Relaxed structures from a DFT study of Si on Pt's site at the 1/2⟨110⟩ 60° dislocation in Pt (Fm-3m)

They can include metastable forms and reference structures, such as a clean host or a free molecule. Learned potentials proposed many of the starting structures, and made any amorphous part.

The defect in the dipole's cell (Pt629Si), relaxed in PBEsol with the first 429 atoms held:
630
Lattice="42.2779 0 -0.6929 1.1936 27.1104 0.6847 0 0 8.3149" pbc="T T T"
Pt 24.826 0.915 -0.37
Pt 19.886 1.14 -0.294
Pt 26.504 3.087 -0.287
Pt 40.86 10.074 -0.264
Pt 42.398 12.442 -0.335
Pt 14.929 1.365 -0.198
Pt 28.166 5.28 -0.194
Pt 23.306 5.441 -0.23
Pt 25.012 7.633 -0.173
Pt 39.349 7.726 -0.17
Pt 31.406 2.979 -0.138
Pt 41.211 3.319 -0.053
Pt 33.006 5.25 -0.098
Pt 37.839 5.403 -0.083
Pt 29.799 7.508 -0.136
Pt 34.577 7.553 -0.115
Pt 39.685 1.034 0.012
Pt 36.293 3.096 -0.031
Pt 23.578 12.271 -0.046
Pt 20.491 14.74 0.061
Pt 6.497 8.136 0.16
Pt 19.104 19.406 0.208
Pt 20.867 21.591 0.25
Pt 3.283 10.302 0.276
Pt 22.611 23.738 0.27
Pt 24.325 25.874 0.278
Pt 1.832 7.935 0.397
Pt 19.376 26.111 0.375
Pt 3.902 3.552 0.641
Pt 0.425 5.613 0.55
Pt 2.385 1.282 0.67
Pt 5.384 5.79 0.67
Pt 7.409 1.505 0.841
Pt 42.799 23.824 0.782
Pt 22.359 1.022 1.047
Pt 17.409 1.259 1.143
Pt 24.053 3.176 1.091
Pt 12.444 1.446 1.191
Pt 28.954 3.017 1.151
Pt 19.124 3.394 1.151
Pt 9.064 3.68 1.159
Pt 30.59 5.237 1.244
Pt 25.738 5.352 1.16
Pt 20.866 5.542 1.173
Pt 15.929 5.752 1.247
Pt 27.405 7.556 1.227
Pt 22.625 7.728 1.214
Pt 41.734 7.829 1.162
Pt 33.849 3.011 1.324
Pt 14.135 3.605 1.255
Pt 35.419 5.313 1.308
Pt 40.266 5.507 1.277
Pt 10.762 5.854 1.346
Pt 32.19 7.507 1.269
Pt 36.963 7.631 1.253
Pt 17.899 7.949 1.26
Pt 13.284 8.148 1.343
Pt 24.306 9.941 1.27
Pt 19.616 10.17 1.302
Pt 42.171 1.156 1.377
Pt 38.747 3.204 1.353
Pt 8.763 8.133 1.436
Pt 14.958 10.408 1.369
Pt 21.236 12.392 1.36
Pt 16.558 12.638 1.411
Pt 2.049 26.11 1.411
Pt 7.009 26.345 1.436
Pt 10.299 10.499 1.458
Pt 11.866 12.784 1.473
Pt 18.149 14.861 1.467
Pt 13.451 15.044 1.499
Pt 8.742 15.061 1.545
Pt 19.773 17.083 1.526
Pt 15.062 17.283 1.539
Pt 10.327 17.362 1.539
Pt 7.154 19.589 1.536
Pt 3.893 21.74 1.505
Pt 8.726 21.892 1.52
Pt 5.439 24.047 1.453
Pt 5.625 10.413 1.583
Pt 7.17 12.741 1.56
Pt 4.032 14.919 1.631
Pt 5.595 17.263 1.58
Pt 21.477 19.298 1.577
Pt 2.381 19.417 1.591
Pt 16.719 19.502 1.596
Pt 11.931 19.631 1.558
Pt 13.566 21.857 1.617
Pt 10.327 24.161 1.561
Pt 4.186 8.041 1.68
Pt 0.937 10.184 1.742
Pt 2.468 12.557 1.679
Pt 18.426 21.693 1.653
Pt 20.14 23.853 1.695
Pt 15.229 24.049 1.711
Pt 21.849 25.993 1.715
Pt 11.971 26.372 1.709
Pt 16.908 26.219 1.792
Pt 2.878 5.714 1.933
Pt 1.406 3.435 2.005
Pt 4.893 1.414 2.082
Pt 41.839 25.987 2.124
Pt 6.46 3.672 2.175
Pt 24.826 0.915 2.402
Pt 42.398 12.442 2.437
Pt 19.886 1.14 2.478
Pt 9.943 1.492 2.474
Pt 26.504 3.087 2.484
Pt 21.594 3.28 2.498
Pt 23.306 5.441 2.541
Pt 40.859 10.074 2.507
Pt 14.929 1.365 2.573
Pt 31.406 2.979 2.634
Pt 16.637 3.508 2.587
Pt 28.166 5.28 2.577
Pt 18.411 5.65 2.59
Pt 8.079 5.824 2.644
Pt 29.799 7.508 2.636
Pt 25.012 7.633 2.599
Pt 39.349 7.726 2.602
Pt 20.252 7.835 2.617
Pt 36.293 3.096 2.741
Pt 41.211 3.319 2.719
Pt 11.615 3.668 2.662
Pt 33.006 5.25 2.674
Pt 37.839 5.403 2.688
Pt 13.394 5.828 2.683
Pt 34.577 7.553 2.657
Pt 15.576 8.061 2.684
Pt 21.955 10.049 2.667
Pt 17.285 10.295 2.717
Pt 23.578 12.271 2.726
Pt 39.685 1.034 2.783
Pt 11.017 8.177 2.773
Pt 12.629 10.482 2.798
Pt 18.898 12.518 2.77
Pt 14.214 12.732 2.826
Pt 20.491 14.74 2.833
Pt 2.986 23.939 2.84
Pt 4.534 26.236 2.789
Pt 6.497 8.136 2.932
Pt 7.97 10.47 2.898
Pt 9.519 12.784 2.899
Pt 15.803 14.967 2.87
Pt 11.096 15.078 2.904
Pt 17.423 17.193 2.923
Pt 7.96 17.331 2.938
Pt 12.695 17.344 2.923
Pt 4.767 19.512 2.939
Pt 9.541 19.634 2.925
Pt 1.466 21.637 2.916
Pt 6.312 21.83 2.886
Pt 11.142 21.902 2.95
Pt 7.883 24.131 2.87
Pt 9.486 26.403 2.935
Pt 3.283 10.302 3.048
Pt 4.817 12.664 3.001
Pt 6.387 15.004 2.968
Pt 3.231 17.173 3.01
Pt 19.104 19.406 2.98
Pt 14.325 19.58 2.967
Pt 20.867 21.591 3.021
Pt 15.994 21.783 3.035
Pt 22.611 23.738 3.042
Pt 12.779 24.121 3.044
Pt 24.325 25.874 3.05
Pt 1.679 14.814 3.077
Pt 17.681 23.958 3.103
Pt 19.376 26.111 3.147
Pt 1.832 7.935 3.169
Pt 14.443 26.308 3.173
Pt 0.425 5.613 3.322
Pt 2.385 1.282 3.441
Pt 3.902 3.552 3.412
Pt 5.385 5.79 3.442
Pt 7.409 1.505 3.613
Pt 42.799 23.824 3.553
Pt 22.359 1.022 3.818
Pt 17.409 1.259 3.915
Pt 28.954 3.017 3.923
Pt 24.053 3.176 3.863
Pt 19.124 3.394 3.923
Pt 9.064 3.68 3.931
Pt 25.738 5.352 3.931
Pt 20.866 5.543 3.944
Pt 41.734 7.829 3.933
Pt 12.444 1.446 3.963
Pt 14.135 3.605 4.027
Pt 30.59 5.237 4.016
Pt 40.266 5.507 4.048
Pt 15.929 5.752 4.018
Pt 32.19 7.507 4.04
Pt 27.405 7.556 3.998
Pt 36.963 7.631 4.025
Pt 22.625 7.728 3.986
Pt 17.9 7.949 4.032
Pt 24.306 9.941 4.042
Pt 42.171 1.156 4.149
Pt 33.849 3.011 4.096
Pt 38.747 3.204 4.125
Pt 35.419 5.313 4.079
Pt 10.763 5.854 4.118
Pt 13.284 8.148 4.114
Pt 19.616 10.17 4.074
Pt 14.958 10.408 4.14
Pt 21.236 12.392 4.132
Pt 8.763 8.133 4.208
Pt 10.299 10.499 4.23
Pt 16.558 12.638 4.183
Pt 11.866 12.784 4.245
Pt 18.149 14.861 4.239
Pt 5.439 24.047 4.225
Pt 2.049 26.11 4.182
Pt 7.009 26.345 4.208
Pt 7.17 12.741 4.331
Pt 13.451 15.044 4.271
Pt 8.742 15.061 4.316
Pt 19.773 17.083 4.298
Pt 15.062 17.283 4.311
Pt 10.327 17.362 4.311
Pt 21.477 19.298 4.349
Pt 7.153 19.589 4.308
Pt 11.931 19.631 4.33
Pt 3.893 21.74 4.277
Pt 8.726 21.892 4.292
Pt 10.327 24.161 4.332
Pt 5.625 10.413 4.355
Pt 2.468 12.557 4.45
Pt 4.032 14.919 4.403
Pt 5.595 17.263 4.352
Pt 2.381 19.417 4.362
Pt 16.719 19.502 4.367
Pt 18.426 21.693 4.425
Pt 13.566 21.857 4.389
Pt 4.186 8.041 4.452
Pt 0.937 10.184 4.514
Pt 20.14 23.853 4.467
Pt 15.229 24.049 4.482
Pt 21.849 25.992 4.487
Pt 11.971 26.372 4.48
Pt 16.908 26.219 4.564
Pt 2.878 5.714 4.705
Pt 1.406 3.435 4.777
Pt 4.894 1.414 4.854
Pt 6.46 3.672 4.947
Pt 41.839 25.987 4.895
Pt 24.826 0.915 5.174
Pt 19.886 1.14 5.25
Pt 9.943 1.492 5.246
Pt 42.398 12.442 5.208
Pt 14.929 1.365 5.345
Pt 26.504 3.087 5.256
Pt 21.594 3.28 5.27
Pt 28.166 5.28 5.349
Pt 23.306 5.441 5.313
Pt 40.859 10.074 5.279
Pt 31.406 2.979 5.406
Pt 16.638 3.508 5.359
Pt 11.615 3.668 5.433
Pt 33.006 5.25 5.445
Pt 18.412 5.65 5.362
Pt 8.079 5.824 5.416
Pt 29.799 7.508 5.408
Pt 25.012 7.633 5.37
Pt 34.577 7.553 5.428
Pt 39.349 7.726 5.373
Pt 20.252 7.835 5.389
Pt 21.955 10.049 5.439
Pt 36.293 3.096 5.513
Pt 41.211 3.319 5.491
Pt 37.839 5.403 5.46
Pt 13.394 5.828 5.455
Pt 15.576 8.061 5.456
Pt 11.017 8.177 5.545
Pt 17.285 10.295 5.489
Pt 23.578 12.271 5.498
Pt 18.898 12.518 5.542
Pt 39.685 1.034 5.555
Pt 12.629 10.482 5.569
Pt 14.214 12.732 5.597
Pt 20.491 14.74 5.604
Pt 15.803 14.967 5.641
Pt 2.986 23.939 5.612
Pt 7.883 24.131 5.642
Pt 4.534 26.236 5.56
Pt 6.497 8.136 5.703
Pt 7.97 10.47 5.67
Pt 9.519 12.784 5.67
Pt 6.387 15.004 5.739
Pt 11.096 15.078 5.675
Pt 17.423 17.193 5.695
Pt 7.96 17.331 5.71
Pt 12.695 17.344 5.695
Pt 4.767 19.512 5.711
Pt 9.541 19.634 5.697
Pt 14.325 19.58 5.739
Pt 1.465 21.637 5.688
Pt 6.312 21.83 5.658
Pt 11.142 21.902 5.722
Pt 9.486 26.403 5.706
Pt 3.283 10.302 5.819
Pt 4.817 12.664 5.772
Pt 1.679 14.814 5.848
Pt 3.231 17.173 5.782
Pt 19.104 19.406 5.751
Pt 20.867 21.591 5.793
Pt 15.994 21.783 5.807
Pt 22.61 23.738 5.813
Pt 12.779 24.121 5.815
Pt 24.325 25.874 5.822
Pt 1.832 7.935 5.94
Pt 17.68 23.958 5.875
Pt 19.376 26.111 5.919
Pt 14.443 26.308 5.944
Pt 0.425 5.613 6.093
Pt 2.385 1.282 6.213
Pt 3.902 3.552 6.184
Pt 5.385 5.79 6.213
Pt 42.799 23.824 6.325
Pt 7.409 1.505 6.384
Pt 22.359 1.022 6.59
Pt 24.053 3.176 6.634
Pt 17.409 1.259 6.687
Pt 12.444 1.446 6.735
Pt 28.954 3.017 6.695
Pt 19.124 3.394 6.695
Pt 9.064 3.68 6.702
Pt 25.738 5.352 6.703
Pt 20.866 5.543 6.716
Pt 41.734 7.829 6.705
Pt 14.135 3.605 6.798
Pt 30.59 5.237 6.788
Pt 40.266 5.507 6.82
Pt 15.929 5.752 6.79
Pt 32.19 7.507 6.812
Pt 27.405 7.556 6.77
Pt 36.963 7.631 6.797
Pt 22.625 7.728 6.758
Pt 17.9 7.949 6.803
Pt 24.306 9.941 6.814
Pt 19.616 10.17 6.846
Pt 42.171 1.156 6.921
Pt 33.849 3.011 6.867
Pt 38.747 3.204 6.897
Pt 35.419 5.313 6.851
Pt 10.762 5.854 6.889
Pt 13.284 8.148 6.886
Pt 14.958 10.408 6.912
Pt 21.236 12.392 6.904
Pt 8.763 8.133 6.98
Pt 10.299 10.499 7.002
Pt 16.558 12.638 6.954
Pt 11.866 12.784 7.017
Pt 18.149 14.861 7.011
Pt 13.451 15.044 7.042
Pt 3.893 21.74 7.048
Pt 5.439 24.047 6.996
Pt 2.049 26.11 6.954
Pt 7.009 26.345 6.979
Pt 5.625 10.413 7.126
Pt 7.17 12.741 7.103
Pt 8.742 15.061 7.088
Pt 19.773 17.083 7.07
Pt 5.595 17.263 7.123
Pt 15.062 17.283 7.083
Pt 10.327 17.362 7.083
Pt 21.477 19.298 7.12
Pt 2.381 19.417 7.134
Pt 16.719 19.502 7.139
Pt 7.153 19.589 7.08
Pt 11.931 19.631 7.101
Pt 8.726 21.892 7.063
Pt 10.327 24.161 7.104
Pt 4.186 8.041 7.224
Pt 2.468 12.557 7.222
Pt 4.032 14.919 7.174
Pt 18.426 21.693 7.196
Pt 13.566 21.857 7.16
Pt 20.14 23.853 7.239
Pt 0.937 10.184 7.286
Pt 15.229 24.049 7.254
Pt 21.849 25.992 7.259
Pt 16.908 26.219 7.336
Pt 11.971 26.372 7.252
Pt 1.406 3.435 7.549
Pt 2.878 5.714 7.477
Pt 4.893 1.414 7.625
Pt 6.46 3.672 7.718
Pt 41.839 25.987 7.667
Pt 9.943 1.492 8.018
Pt 21.594 3.28 8.042
Pt 16.637 3.508 8.131
Pt 18.411 5.65 8.134
Pt 11.615 3.668 8.205
Pt 8.079 5.824 8.187
Pt 13.393 5.828 8.227
Pt 20.252 7.835 8.16
Pt 15.576 8.061 8.227
Pt 21.955 10.049 8.211
Pt 11.017 8.177 8.317
Pt 17.285 10.295 8.261
Pt 12.629 10.482 8.341
Pt 18.898 12.518 8.314
Pt 4.533 26.236 8.332
Pt 7.97 10.47 8.442
Pt 14.214 12.732 8.369
Pt 9.519 12.784 8.442
Pt 15.803 14.967 8.413
Pt 11.096 15.078 8.447
Pt 6.312 21.83 8.429
Pt 2.986 23.939 8.384
Pt 7.883 24.131 8.414
Pt 4.817 12.664 8.544
Pt 6.387 15.004 8.511
Pt 17.423 17.193 8.467
Pt 7.96 17.331 8.482
Pt 12.695 17.344 8.467
Pt 4.767 19.512 8.483
Pt 9.541 19.634 8.468
Pt 14.325 19.58 8.511
Pt 1.465 21.637 8.46
Pt 11.142 21.902 8.493
Pt 9.485 26.403 8.478
Pt 1.679 14.814 8.62
Pt 3.231 17.173 8.554
Pt 15.994 21.783 8.578
Pt 17.68 23.958 8.647
Pt 12.779 24.121 8.587
Pt 14.443 26.308 8.716
Pt 29.771 0.75 -0.235
Pt 36.135 9.883 -0.161
Pt 37.698 12.231 -0.215
Pt 26.666 9.85 -0.117
Pt 31.403 9.779 -0.118
Pt 28.273 12.084 -0.078
Pt 32.987 12.086 -0.126
Pt 29.854 14.344 -0.054
Pt 34.556 14.415 -0.145
Pt 34.716 0.797 -0.016
Pt 25.168 14.498 0.01
Pt 31.424 16.647 -0.035
Si 32.916 18.768 -0.023
Pt 26.772 16.732 0.05
Pt 22.112 16.963 0.119
Pt 28.468 18.989 0.066
Pt 30.83 21.311 0.119
Pt 23.831 19.184 0.158
Pt 25.789 21.38 0.166
Pt 27.595 23.53 0.163
Pt 29.294 25.688 0.269
Pt 32.674 23.381 0.447
Pt 34.317 25.618 0.629
Pt 39.347 25.866 0.741
Pt 36.356 21.352 0.776
Pt 37.827 23.599 0.77
Pt 41.3 21.532 0.855
Pt 27.295 0.825 1.041
Pt 39.878 19.217 0.984
Pt 40.049 12.336 1.112
Pt 41.606 14.706 1.054
Pt 38.44 16.86 1.114
Pt 35.067 19.065 1.063
Pt 38.5 9.973 1.178
Pt 35.343 12.144 1.221
Pt 36.908 14.492 1.182
Pt 32.249 0.736 1.286
Pt 29.035 9.791 1.271
Pt 33.77 9.813 1.253
Pt 30.632 12.062 1.288
Pt 25.924 12.167 1.324
Pt 32.207 14.361 1.293
Pt 33.754 16.686 1.271
Pt 37.207 0.917 1.399
Pt 27.511 14.402 1.366
Pt 22.829 14.615 1.422
Pt 29.095 16.658 1.394
Pt 30.739 18.975 1.387
Pt 24.442 16.841 1.474
Pt 26.158 19.074 1.5
Pt 28.325 21.307 1.508
Pt 23.323 21.483 1.603
Pt 30.121 23.473 1.591
Pt 25.099 23.625 1.601
Pt 26.807 25.77 1.623
Pt 0.867 17.072 1.675
Pt 31.816 25.619 1.833
Pt 33.783 21.348 1.903
Pt 35.334 23.513 2.068
Pt 36.863 25.755 2.107
Pt 38.851 21.429 2.244
Pt 40.328 23.71 2.176
Pt 42.266 19.317 2.32
Pt 40.787 16.966 2.426
Pt 37.479 19.117 2.414
Pt 29.774 0.754 2.536
Pt 39.257 14.597 2.502
Pt 36.137 9.877 2.607
Pt 32.989 12.078 2.645
Pt 37.698 12.23 2.555
Pt 34.561 14.392 2.631
Pt 36.089 16.754 2.568
Pt 31.403 9.78 2.653
Pt 26.667 9.852 2.655
Pt 28.277 12.093 2.693
Pt 29.858 14.357 2.719
Pt 31.417 16.64 2.738
Pt 32.935 18.976 2.68
Pt 34.731 0.81 2.758
Pt 25.168 14.498 2.781
Pt 26.766 16.732 2.822
Pt 28.445 18.99 2.849
Pt 22.112 16.964 2.891
Pt 23.836 19.185 2.932
Pt 31.091 21.293 2.868
Pt 25.823 21.384 2.941
Pt 27.61 23.533 2.94
Pt 29.304 25.69 3.042
Pt 32.748 23.45 3.237
Pt 34.354 25.657 3.407
Pt 37.851 23.602 3.55
Pt 39.359 25.869 3.516
Pt 36.371 21.352 3.556
Pt 41.306 21.533 3.628
Pt 39.88 19.216 3.748
Pt 27.295 0.83 3.811
Pt 41.606 14.706 3.827
Pt 40.049 12.334 3.884
Pt 38.433 16.855 3.876
Pt 35.204 19.006 3.933
Pt 29.035 9.795 4.042
Pt 33.769 9.807 4.025
Pt 38.499 9.972 3.95
Pt 35.347 12.119 3.993
Pt 36.909 14.481 3.951
Pt 33.759 16.651 4.047
Pt 32.254 0.742 4.061
Pt 30.632 12.064 4.06
Pt 25.925 12.169 4.095
Pt 32.208 14.35 4.064
Pt 27.512 14.407 4.138
Pt 37.206 0.914 4.175
Pt 22.829 14.615 4.194
Pt 29.089 16.665 4.168
Pt 24.443 16.84 4.247
Pt 30.715 18.971 4.176
Pt 26.163 19.079 4.283
Pt 28.394 21.312 4.27
Pt 30.158 23.474 4.344
Pt 0.866 17.072 4.447
Pt 23.329 21.484 4.371
Pt 25.103 23.628 4.371
Pt 26.81 25.773 4.393
Pt 31.829 25.628 4.607
Pt 33.788 21.306 4.656
Pt 35.321 23.497 4.849
Pt 36.858 25.748 4.883
Pt 38.854 21.436 5.018
Pt 40.326 23.711 4.952
Pt 42.267 19.317 5.091
Pt 40.784 16.967 5.196
Pt 37.539 19.111 5.2
Pt 29.774 0.752 5.31
Pt 37.698 12.226 5.328
Pt 39.257 14.596 5.273
Pt 36.099 16.725 5.346
Pt 31.403 9.78 5.425
Pt 26.667 9.852 5.425
Pt 36.136 9.876 5.384
Pt 32.988 12.078 5.419
Pt 34.559 14.39 5.399
Pt 34.72 0.8 5.531
Pt 28.277 12.094 5.465
Pt 29.86 14.358 5.491
Pt 31.417 16.643 5.498
Pt 32.965 18.947 5.473
Pt 25.169 14.499 5.553
Pt 26.772 16.735 5.597
Pt 28.484 18.992 5.632
Pt 31.009 21.287 5.632
Pt 22.112 16.963 5.662
Pt 23.834 19.184 5.7
Pt 25.81 21.386 5.708
Pt 27.609 23.534 5.701
Pt 29.299 25.696 5.806
Pt 32.728 23.396 6.019
Pt 34.331 25.632 6.182
Pt 36.317 21.333 6.325
Pt 37.803 23.585 6.326
Pt 39.341 25.86 6.29
Pt 41.304 21.533 6.401
Pt 39.888 19.216 6.528
Pt 27.296 0.826 6.584
Pt 41.606 14.706 6.598
Pt 38.5 9.973 6.723
Pt 40.049 12.335 6.656
Pt 36.91 14.482 6.724
Pt 38.438 16.856 6.653
Pt 35.226 18.984 6.695
Pt 32.245 0.732 6.832
Pt 29.035 9.792 6.813
Pt 33.77 9.812 6.798
Pt 30.632 12.062 6.831
Pt 35.343 12.141 6.767
Pt 32.209 14.365 6.835
Pt 33.746 16.706 6.839
Pt 37.194 0.906 6.944
Pt 25.924 12.167 6.866
Pt 27.511 14.402 6.909
Pt 29.103 16.661 6.94
Pt 22.829 14.615 6.965
Pt 24.444 16.842 7.018
Pt 30.835 18.993 7.013
Pt 26.163 19.076 7.046
Pt 28.313 21.308 7.037
Pt 23.317 21.482 7.142
Pt 30.115 23.481 7.102
Pt 25.097 23.625 7.141
Pt 0.866 17.072 7.217
Pt 26.807 25.77 7.164
Pt 31.81 25.609 7.377
Pt 33.487 21.02 7.489
Pt 35.206 23.404 7.62
Pt 40.315 23.709 7.719
Pt 36.817 25.722 7.651
Pt 38.839 21.434 7.782
Pt 42.268 19.317 7.864
Pt 39.258 14.598 8.045
Pt 40.787 16.968 7.97
Pt 37.516 19.114 7.987
Pt 36.105 16.744 8.125
